AlCuNi2 (space group No. 123) was studied in EAM (force field) (remark: doubtful: it relaxed to a cell whose proportions differ from the given one's by over 8%), where its bulk elastic modulus equals 65 GPa.
TiZr3Se8 (space group No. 215) was studied in DFT-LDA, where its atomic volume equals 22.6 Å^3/atom.
Within RPA@r2SCAN, A15 RhV3 is found to have a ΔH_f of -0.35 eV/atom.
Ni3Ir4V (space group No. 139) was studied in BLYP, where its calculated bandgap energy equals 0.00 eV.